Simulation summary

When francium gold sulfide (FrAuS) (Cmcm) is calculated with r2SCAN meta-GGA, the frequency of the lowest Γ-point optical mode (negative values denote imaginary frequencies) is 24.46 1/cm, the relative permittivity εr (electronic contribution, averaged over directions) is 4.151 and the mean long-wavelength refractive index is 2.037.
When ScCuCoGa intermetallic (F-43m) (lattice fixed to that of ScIrCoGa) is calculated with r2SCAN meta-GGA, the frequency of the lowest Γ-point optical mode (negative values denote imaginary frequencies) is 152.9 1/cm.
We ran r2SCAN meta-GGA on CdSnAsSb (I2₁2₁2₁) and found that its frequency of the lowest Γ-point optical mode (negative values denote imaginary frequencies) is 37.24 1/cm, its direction-averaged lattice contribution to the thermal conductivity at 300 K is 5.017 W m-1 K-1 and its lattice thermal conductivity (κxx + κyy + κzz)/3 at 300 K with one isotope per element is 5.066 W m-1 K-1.
When Zr₄IrCu intermetallic (Cmmm) is calculated with HISS, the frequency of the lowest Γ-point optical mode (negative values denote imaginary frequencies) is 78.26 1/cm.
Experimentally, unstrained TiO2 (anatase, I41/amd) has a refractive index of 2.55 (powder). Experimentally, unstrained TiO2 (rutile, P42/mnm) has an electronic permittivity of 7 (single crystal, direction not clearly stated). We ran DFT (PBEsol) on titanium dioxide (Pna2₁) ([010] axis strained uniaxially by +1%) and found that its frequency of the lowest Γ-point optical mode (negative values denote imaginary frequencies) is 27.56 1/cm, its relative permittivity εr (electronic contribution, averaged over directions) is 3.209 and its mean long-wavelength refractive index is 1.791.
We ran r2SCAN meta-GGA on scandium gallium aluminum nitride (ScGaAl₂N₄) (P-42m) (+0.5% (001) biaxial strain) and found that its frequency of the lowest Γ-point optical mode (negative values denote imaginary frequencies) is 223.2 1/cm, its direction-averaged lattice contribution to the thermal conductivity at 300 K is 70.24 W m-1 K-1, its lattice thermal conductivity perpendicular to the c axis at 300 K is 71.61 W m-1 K-1, its κph ∥ c at 300 K is 67.51 W m-1 K-1 and its lattice thermal conductivity (κxx + κyy + κzz)/3 at 300 K with one isotope per element is 71.94 W m-1 K-1.
We ran DFT (PBEsol) on MnNbVO6 (P1) (on the lattice of CuNbVO6) and found that its frequency of the lowest Γ-point optical mode (negative values denote imaginary frequencies) is 77.75 1/cm.
We ran rVV10 on indium lead bromide (In₂PbBr₆) (R3) and found that its frequency of the lowest Γ-point optical mode (negative values denote imaginary frequencies) is 29.29 1/cm.
When Ga₂Al₂AsSb₃ (Cm) (lattice fixed to that of Ga₂Al₂PSb₃) is calculated with DFT (PBEsol), the frequency of the lowest Γ-point optical mode (negative values denote imaginary frequencies) is 42.62 1/cm.
We ran PET-OMat-S (machine-learned potential) on HfTiZnIn intermetallic (P4mm) and found that its frequency of the lowest Γ-point optical mode (negative values denote imaginary frequencies) is 88.02 1/cm.
When ordered Cd₀.₂₅Zn₀.₇₅S (Amm2) is calculated with DFT (PBEsol), the frequency of the lowest Γ-point optical mode (negative values denote imaginary frequencies) is 49.47 1/cm, the relative permittivity εr (electronic contribution, averaged over directions) is 6.199 and the mean long-wavelength refractive index is 2.490.
We ran DFT (PBEsol) on MgHg₃SSe₂Te (Cm) (-1.2% (100) biaxial strain) and found that its frequency of the lowest Γ-point optical mode (negative values denote imaginary frequencies) is 22.12 1/cm.
We ran HSE06+D3 on CIN (R3m) (P = 4 GPa) and found that its frequency of the lowest Γ-point optical mode (negative values denote imaginary frequencies) is 178.5 1/cm.
We ran DFT (PBEsol) on AlBN2 (P-4m2) (at 5 GPa) and found that its frequency of the lowest Γ-point optical mode (negative values denote imaginary frequencies) is 228.0 1/cm, its direction-averaged lattice contribution to the thermal conductivity at 300 K is 146.5 W m-1 K-1, its lattice thermal conductivity perpendicular to the c axis at 300 K is 169.6 W m-1 K-1, its κph ∥ c at 300 K is 100.2 W m-1 K-1 and its lattice thermal conductivity (κxx + κyy + κzz)/3 at 300 K with one isotope per element is 150.3 W m-1 K-1.
Experiment gives ZnSiN2 (Pna21) a refractive index of 2.179 (film, at 676.4 nm, in the basal plane, TE min guided mode, assumed to be n_x). We ran DFT (PBEsol) on chalcopyrite zinc silicon nitride (+2% biaxial (110) strain at constant perpendicular cell length) and found that its frequency of the lowest Γ-point optical mode (negative values denote imaginary frequencies) is 170.8 1/cm, its relative permittivity εr (electronic contribution, averaged over directions) is 5.362 and its mean long-wavelength refractive index is 2.316.
When rubidium orthovanadate (I-42m) (lattice fixed to that of K₃VO₄) is calculated with r2SCAN meta-GGA, the frequency of the lowest Γ-point optical mode (negative values denote imaginary frequencies) is -67.42 1/cm, the relative permittivity εr (electronic contribution, averaged over directions) is 2.721, the mean long-wavelength refractive index is 1.649 and the ne − no is -0.002.
We ran EAM (force field) on Co₂Cu₂Al intermetallic (I4/mmm) and found that its frequency of the lowest Γ-point optical mode (negative values denote imaginary frequencies) is 134.7 1/cm.
We ran DFT (PBEsol) on HfZrO4 (Pc) (+1% biaxial strain in the (001) plane, other dimensions held) and found that its frequency of the lowest Γ-point optical mode (negative values denote imaginary frequencies) is 119.6 1/cm, its relative permittivity εr (electronic contribution, averaged over directions) is 5.327 and its mean long-wavelength refractive index is 2.308.
When MgYAuGa intermetallic (F-43m) (+2% uniaxial deformation along [110], cell otherwise fixed) is calculated with MACE-MPA-0 (machine-learned potential), the frequency of the lowest Γ-point optical mode (negative values denote imaginary frequencies) is 70.10 1/cm.
We ran DFT (PBEsol) on barium strontium hafnium selenide (BaSrHf₃Se₈) (Cm) (lattice fixed to that of BaSrHf₃S₈) and found that its frequency of the lowest Γ-point optical mode (negative values denote imaginary frequencies) is 42.27 1/cm.
We ran DFT (PBEsol) on Mg₂CaBN₃ (P6₃/mmc) (-1% (0001) biaxial strain) and found that its frequency of the lowest Γ-point optical mode (negative values denote imaginary frequencies) is 45.20 1/cm.
When ZnSb₂Te (R3m) is calculated with rVV10, the frequency of the lowest Γ-point optical mode (negative values denote imaginary frequencies) is 32.73 1/cm.
We ran SevenNet-0 (machine-learned potential) on Pb5Se4Te (C2/m) (-0.75% uniaxial strain along [001]) and found that its frequency of the lowest Γ-point optical mode (negative values denote imaginary frequencies) is 31.77 1/cm.
We ran DFT (PBEsol) on calcium tin selenide (CaSn₂Se₃) (Immm) (+0.75% [001]/[010] shear strain) and found that its frequency of the lowest Γ-point optical mode (negative values denote imaginary frequencies) is 57.74 1/cm.
We ran DFT (PBEsol) on Fr₂Ga₂As₂O (C2/m) and found that its frequency of the lowest Γ-point optical mode (negative values denote imaginary frequencies) is 38.58 1/cm.
We ran r2SCAN+D3(BJ) on NaLiSc2Te4 (I-4) and found that its frequency of the lowest Γ-point optical mode (negative values denote imaginary frequencies) is 38.88 1/cm, its relative permittivity εr (electronic contribution, averaged over directions) is 5.126, its mean long-wavelength refractive index is 2.264 and its ne − no is 0.038.
We ran HSE06 hybrid DFT on Mg₃Nb₂ intermetallic (R-3m) and found that its frequency of the lowest Γ-point optical mode (negative values denote imaginary frequencies) is -88.76 1/cm.
We ran DFT (PBEsol) on SrHOBr (P6₃mc) (lattice fixed to that of SrHOCl) and found that its frequency of the lowest Γ-point optical mode (negative values denote imaginary frequencies) is 40.77 1/cm, its relative permittivity εr (electronic contribution, averaged over directions) is 3.249, its mean long-wavelength refractive index is 1.803 and its ne − no is -0.013.
We ran DFT (PBEsol) on lanthanum yttrium carbide (LaYC₄) (Cmmm) and found that its frequency of the lowest Γ-point optical mode (negative values denote imaginary frequencies) is 85.48 1/cm.
When barium calcium molybdenum nitride (BaCaMo₂N₂) (P-4m2) is calculated with PET-MAD-S 1.6 (machine-learned potential), the frequency of the lowest Γ-point optical mode (negative values denote imaginary frequencies) is 96.07 1/cm.
When Hg₃CdSeTe₃ (Pmm2) (lattice fixed to that of Hg₃ZnSeTe₃) is calculated with PET-MAD-S 1.6+D3(BJ) (machine-learned potential), the frequency of the lowest Γ-point optical mode (negative values denote imaginary frequencies) is 11.63 1/cm.
We ran PET-OMat-S (machine-learned potential) on gold aluminum gallium sulfide (Au₂AlGaS₄) (I-4) and found that its frequency of the lowest Γ-point optical mode (negative values denote imaginary frequencies) is -33.18 1/cm.